Calculated properties

1. delta′-O3SiSr, strontium monovacancy (VSr), 4e (0.22, 0.1, 0.13): r2SCAN with HSE06 band edges (remark: further charges may be stable) zero-phonon line for electron capture in charge state -1 4.31 eV, relaxation energy E_rel (electron capture, initial charge -1) 1.64 eV, average phonon energy for electron capture in charge state -1 72 meV, classical barrier for electron capture by multiphonon emission at a center of charge -1 1.08 eV, emission peak energy for radiative electron capture in charge state -1 2.66 eV, PL FWHM (300 K, electron capture, initial charge -1) 0.86 eV
2. R-Nb2O5 (C2/m, monoclinic), fluorine-on-oxygen substitution (FO), Wyckoff position 4i (0.15, 0, 0.51): HSE (remark: further charges may be stable) zero-phonon line energy E_ZPL for capture of a hole by the defect with charge 0 3.32 eV, lattice reorganization energy λ (h⁺ capture, initial q = 0) 0.43 eV, mean phonon energy ħω for hole capture at q = 0 92 meV, lower limit on the Huang–Rhys factor for hole capture by a center of charge 0 4.6, classical nonradiative hole-trapping barrier (defect charge 0 before capture) 4.92 eV, peak emission energy E_em for hole capture at charge 0 (if radiative) 2.89 eV